formula	case	method	remark	result
monoclinic HfO2(001) after fluorination, with 7.6 F atoms/nm² in bridge sites	N atom (bonded to N, and to Hf of the surface) of intact adsorbed N2, surface coverage 0.95 nm⁻²	PBEsol ΔSCF on r²SCAN+rVV10 geometries	not checked against measurements; one of several forms of this termination; the surface is metastable, as it has a lower form; less sure, as electrons probably drifted into a level that the hole pulls down	core-level N 1s binding-energy shift (relative to N bonded to N in gaseous N2) -1.39 eV
m-O2Zr	nitrogen-carbon pair (N(O)–C(O)), charge +3, on the O site with 3 Zr at 2.05 to 2.16 Å, atom: N with 1 C at 1.18 Å and 3 Zr at 2.37 to 2.80 Å, part of the defect	r²SCAN ΔSCF	such values missed their lab check	core-level N 1s binding-energy shift (relative to N on O's site at charge -1) 4.68 eV; initial-state part of the N 1s shift (relative to N on O's site at charge -1) 3.86 eV; final-state (screening) part of the N 1s shift (relative to N on O's site at charge -1) 0.82 eV
sinoite (N2OSi2)	copper substitutional on silicon, charge -3, atom: N with 2 Si at 1.62 to 1.63 Å and 1 Cu at 1.95 Å, 2.0 Å from the defect	PBEsol ΔSCF on r²SCAN geometries	such values missed their lab check	core-level N 1s binding-energy shift (relative to the perfect crystal) -3.70 eV
clean α-Al2O3(0001) surface	N atom (bonded to C and Ta) of intact adsorbed Ta(NtBu)(NEt2)3, surface coverage 0.73 nm⁻²	r²SCAN ΔSCF on r²SCAN+rVV10 geometries	not checked against measurements; partly dissociated, with a bond stretched by over 18%	core-level N 1s binding-energy shift (relative to N bonded to C and Ta in gaseous Ta(NtBu)(NEt2)3) 0.69 eV; initial-state part of the N 1s shift (relative to N bonded to C and Ta in gaseous Ta(NtBu)(NEt2)3) 1.41 eV; final-state (screening) part of the N 1s shift (relative to N bonded to C and Ta in gaseous Ta(NtBu)(NEt2)3) -0.72 eV
(10-10) surface of AlN with one OH group bound to each outermost aluminum atom and one hydrogen atom to each outermost nitrogen atom	N atom (in C8H25HfN4; bonded to H, 2 C and Hf) of reacted Hf(NMe2)4 (split into C6H18HfN3 (on O) and C2H7N (with H from the slab, with no bond to the surface)), surface coverage 1.08 nm⁻²	r²SCAN ΔSCF on r²SCAN+rVV10 geometries	not checked against measurements; the surface is metastable, as it has a lower form; other products may be lower	core-level N 1s binding-energy shift (relative to N bonded to 2 C and Hf in gaseous Hf(NMe2)4) 1.23 eV; initial-state part of the N 1s shift (relative to N bonded to 2 C and Hf in gaseous Hf(NMe2)4) 1.53 eV; final-state (screening) part of the N 1s shift (relative to N bonded to 2 C and Hf in gaseous Hf(NMe2)4) -0.30 eV